Simulation summary

| compound | space group | case | functional | remark | result | experiment |
|---|---|---|---|---|---|---|
| In3 P2 Sb1 (010) | Imm2, orthorhombic | 13.1 Å slab | DFT-PBEsol | - | ionization energy 4.64 eV | - |
| ilmenite-type LiTaO3 | R-3 | - | DFT-r2SCAN | - | formation energy -2.89 eV/atom | LiTaO3 (hexagonal, R3c): formation enthalpy -1419.2 kJ/mol (298 K) |
| Ru1 Se2 | Pa-3, cubic | - | DFT-PBEsol | - | calculated band gap 0.16 eV | band gap 0.9 eV |
| ordered SrHf0.5Zr0.5O3 | I4/m, tetragonal | N-on-O substitution (6-fold site), 1 out of 24 | DFT-r2SCAN | - | net spin moment of the cell 1 μB; largest spin moment on one atom 0.582 μB | - |
| ordered GaSe0.5S0.5 | - | neutral Se monovacancy in a sheet, 48-atom supercell, referenced to the pure elements | AM05 | doubtful: it includes the strain energy of another functional's geometry | formation energy 2.30 eV | - |
| Co1 Nb4 Si1 (101) | P4/mcc, tetragonal | 7.7 Å slab | DFT-PBEsol | - | mean distance to the nearest neighbour 2.509 Å; distance between the film's outermost nuclei 6.177 Å; shortest distance between two atoms 2.385 Å | - |
| SrPd2As2 | I4/mmm | (100) surface, 8.7 Å film | DFT-PBEsol | - | work function 3.97 eV | - |
| C2 Hf1 Nb1 | P3m1, trigonal | P-on-C substitution, 1 out of 18 | optB88-vdW | - | density of states within about 0.4 eV of the Fermi level 0.352 states/eV per atom | - |
| Hf3 S2 Se2 Te2 | C2/m, monoclinic | 2D sheet, 2-layer | PBE+D3(BJ) | - | work function 4.92 eV | - |
| Li1 Pd2 Sn1 | Fm-3m, cubic | Zn-on-Li substitution, 1 out of 8 | r2SCAN+SOC | - | substitution energy 0.43 eV | - |
| zincblende MgSe (110) | - | 10.5 Å slab | MACE-MPA-0+D3(BJ) (machine-learned potential) | - | surface energy 0.65 J/m2 | - |
| Nb2CAs MAX phase | - | - | DFT-PBEsol | - | density of states within about 0.4 eV of the Fermi level 0.355 states/eV per atom | - |